| compound | space group | functional | avg. NN distance at the W site (12 neighbors) [angstrom] |
|---|---|---|---|
| WFeB8 | C2/m | PBE | 2.262 |